## SnZrO₄ (Cmmm, orthorhombic), under 4 GPa
QSGW results
theoretical E_g: 5.31 eV